r²SCAN+rVV10 run on AgSeH in Aem2, orthorhombic finished: m_e*[001] = 0.22 mₑ, electron effective mass along the a axis = 0.52 mₑ, electron effective mass along [010] = 0.58 mₑ
r²SCAN+rVV10 run on hafnium disulfide in R-3m, rhombohedral finished: m_e* (∥ ab) = 0.41 mₑ, m_e*[001] = 0.83 mₑ